We ran the Boltzmann equation for a metal (r²SCAN, scaled by Ziman's formula, with PBEsol's spin-orbit correction) on InSnO2 (R-3m) and found that its phonon-limited resistivity at 77 K by Ziman's formula in r2SCAN, with any correction for spin-orbit coupling is 3.27 μΩ cm.

When Hf2Ta2C3 (C2/m) is calculated with the Boltzmann equation for a metal (r²SCAN, scaled by Ziman's formula, with PBEsol's spin-orbit correction), the phonon-limited resistivity at 77 K by Ziman's formula in r2SCAN, with any correction for spin-orbit coupling is 2.87 μΩ cm.